Simulation summary

Crystal & Symmetry & Case & Functional & Remark & Surface energy γ [J m-2] & experiment \\
\hline
tetragonal CaNiSi$_3$ & #107 & (100) face, 4.0 Å thick & LDA & doubtful: it includes the strain energy of another functional's geometry & 1.5 & - \\
tetragonal MgMnSi & #129 & (100) face, 7.6 Å thick & MACE-MPA-0 (machine-learned potential) & - & 1.3 & - \\
CsCl-type caesium hydride & #221 & (110) face, 10.5 Å thick & LDA & doubtful: it includes the strain energy of another functional's geometry & 0.2 & - \\
rhombohedral Ba$_6$Sr$_8$Ni & #148 & (11$\bar{2}$0) face, 11.3 Å thick & BEEF-vdW & doubtful: it includes the strain energy of another functional's geometry & 0.4 & - \\
RuNi2Al3 & P4/mmm & (101) surface, 11.2 Å film & r²SCAN & - & 2.6 & - \\
trigonal ordered AlP$_{0.25}$As$_{0.25}$Sb$_{0.5}$ & #156 & (11$\bar{2}$0) face, 4.1 Å thick & PET-OMAD-S+D3(BJ) (machine-learned potential) & - & 0.8 & - \\
V2RhPd2 & I4/mmm & (110) surface, 5.7 Å film & HSE & doubtful: it includes the strain energy of another functional's geometry & 2.3 & - \\
hexagonal burnt lime & #194 & (0001) face, 9.5 Å thick & rigid-ion Morse (force field) & - & 0.7 & CaO (Fm-3m): mean surface energy 1.3 J/m² \\